First-principles data

- CoFePI (Pmm2, No. 25), ultrathin sheet, 3 ML: r2SCAN density of states within about 0.2 eV of the Fermi level 0.537 states/eV per atom
- SnZnPdIr (I-4m2, No. 119): LDA density of states within about 0.2 eV of the Fermi level 0.353 states/eV per atom, mean Fermi velocity 6.983 10⁵ m/s
- (111) In2Ti6N surface (Fm-3m, No. 225), slab thickness = 14.3 Å: HSE06 density of states within about 0.2 eV of the Fermi level 0.631 states/eV per atom
- (001) SnVTi surface (I4/mmm, No. 139), slab thickness = 21.4 Å: r2SCAN density of states within about 0.2 eV of the Fermi level 0.622 states/eV per atom
- Pd2AuCu2, (001) film, about 9 Å thick ({110} on the underlying tetragonal axes): r2SCAN density of states within about 0.2 eV of the Fermi level 0.385 states/eV per atom
- (110) SnPd7P2 surface (Fmmm, No. 69), slab thickness = 5.9 Å: HSE06 density of states within about 0.2 eV of the Fermi level 0.309 states/eV per atom
- W3Nb5 (P4/mmm, No. 123): MS-B86bl density of states within about 0.2 eV of the Fermi level 0.851 states/eV per atom
- HfTiMoCu (P4mm), (110) surface, 4.6 Å film: PBEsol density of states within about 0.2 eV of the Fermi level 1.000 states/eV per atom